DFT results

Compound	Symmetry	System	Method	Remark	Result	measured
tetragonal Zr15TaHg16	I4/mmm, #139	-	r2SCAN+rVV10	-	density of states within about 0.4 eV of the Fermi level 0.873 states/eV per atom	-
1T-titanium diselenide	-	-	rVV10	-	density of states within about 0.4 eV of the Fermi level 0.386 states/eV per atom	-
orthorhombic Cu2Zn3(010)	Fdd2, #43	9.2 Å film	hybrid DFT (HSE06)	-	calculated band gap 0.00 eV	-
BN	F-43m	-	DFT (r2SCAN)	-	median energy of the optical transitions 13.00 eV	-
hexagonal Hf3Zr3GaBi2(10-10)	P-62m, #189	19.7 Å film	hybrid DFT (HSE06)	-	calculated band gap 0.00 eV	-
orthorhombic niobium metal (Nb)	Cccm, #66	(001) slab, 4.8 Å film	hybrid DFT (HSE06)	doubtful: it includes the strain energy of another functional's geometry	surface energy 2.24 J/m²	Nb (Im-3m): mean surface energy = 2.1 J/m² (high temperature, printed temperature unit doubtful)
FeNi6	R-3	(10-11) surface, 4.1 Å film	DFT (r2SCAN)	-	work function 4.16 eV	-
sodium antimony disulfide (NaSbS2)	-	slab model of the (001) surface, about 11 Å thick, with Tl for the outermost Na	optB86b-vdW	-	electron affinity 3.94 eV	-
tetragonal Ca6VO8	I4/mmm, #139	neutral calcium interstitial, 30-atom cell	hybrid DFT (HSE06)	-	net spin moment of the cell 4 μB; largest spin moment on one atom 1.860 μB	-
monoclinic W3Si5C8	Cm, #8	-	DFT (PBEsol)	-	density of states within about 0.4 eV of the Fermi level 0.236 states/eV per atom	-
orthorhombic Ti6Co5Cu(001)	Immm, #71	12.5 Å film	DFT (r2SCAN)	doubtful	work function 4.16 eV	-
orthorhombic MnFe4	Fmmm, #69	-	DFT (r2SCAN)	doubtful	volume 12.4 Å³ per atom	-
monoclinic Pd8Cu2In(100)	C2/m, #12	6.6 Å film	r2SCAN+SOC	-	density of states within about 0.2 eV of the Fermi level 0.846 states/eV per atom	-
cubic Nb3In	Pm-3n, #223	tungsten incorporated on the niobium sublattice, 1 in 24	r2SCAN+SOC	-	density of states within about 0.4 eV of the Fermi level 1.220 states/eV per atom	-
hexagonal Ca2Ag(10-10)	P-62m, #189	21.2 Å film	DFT (PBEsol)	-	surface energy 0.59 J/m²	-
rhombohedral Sr3Zn3Si2Ge	R32, #155	-	PET-OMat-S (machine-learned potential)	-	bulk modulus 47 GPa	-
tetragonal Cs2CuAuCl6	I4/mmm, #139	-	DFT (PBEsol)	-	calculated band gap 0.34 eV	-
SrAl2Te4	-	(100) film, about 12 Å thick (on the ordered crystal's own axes), with S for the outermost Te	DFT (PBEsol)	-	electron affinity 3.32 eV	-
tetragonal ZrNbSi2As2	P4mm, #99	-	hybrid DFT (HSE06)	-	density of states within about 0.4 eV of the Fermi level 0.219 states/eV per atom	-
tetragonal MgScHf(100)	P4/nmm, #129	7.9 Å film	WC	-	work function 2.66 eV	-
SrPdPO5	C2/c	neutral O vacancy (site 3 of 3), 32-atom cell, from the pure elements	DFT-LDA	doubtful: it includes the strain energy of another functional's geometry	defect formation energy 4.11 eV	-
monoclinic Pb4Sn3Se2Te5	Cm, #8	antimony incorporated on the lead sublattice (site 4 of 4), 1 in 12	DFT (r2SCAN)	-	substitution energy 1.63 eV	-
orthorhombic Ti2NbVSi4	Pmmm, #47	-	LAK	-	density of states within about 0.4 eV of the Fermi level 0.499 states/eV per atom	-
orthorhombic TiNb2Ge6	C222, #21	-	DFT (r2SCAN)	-	lattice constant a 4.948 Å; lattice constant b 8.594 Å; lattice constant c 6.780 Å; density 7.712 g/cm³; mean distance to the nearest neighbour 2.662 Å; mean distance from Ge to its 10 nearest neighbours 2.785 Å	-
trigonal Ac2SiBr2	P-3m1, #164	2D form, 3 layers	rVV10	-	electron affinity 4.35 eV	-
CuAl8	-	(100) film, about 8 Å thick ({110} on the underlying cubic axes), with Ga for the outermost Al	DFT (PBEsol)	-	work function 4.04 eV	-
In5P2As2Sb	Cm	neutral Sb-on-In antisite (next to 3 P and 1 Sb), 30-atom cell, from the pure elements	MACE-MPA-0 (machine-learned potential)	-	defect formation energy 1.17 eV	-
tetragonal SrIr2Si2	I4/mmm, #139	neutral silicon-on-iridium antisite, 45-atom cell	DFT (r2SCAN)	-	mean outward shift of the defect site's first shell of neighbours 0.050 Å; largest shift of a host atom 0.050 Å	-
orthorhombic Li2FeAlO4	Pmn2_1, #31	neutral iron-on-aluminum antisite, 32-atom cell	DFT (PBEsol)	-	mean outward shift of the defect site's first shell of neighbours 0.105 Å; largest shift of a host atom 0.119 Å	-
orthorhombic Ca3Zn(010)	Pnma, #62	5.0 Å film	vdW-DF-cx	-	density of states within about 0.2 eV of the Fermi level 0.726 states/eV per atom	-
tetragonal Heusler FeRh2Sn(100)	-	8.2 Å film	hybrid DFT (HSE06)	-	calculated band gap 0.00 eV	-
tetragonal MgRh3In2(110)	P4/mmm, #123	6.7 Å film	DFT (PBEsol)	-	work function 4.57 eV	-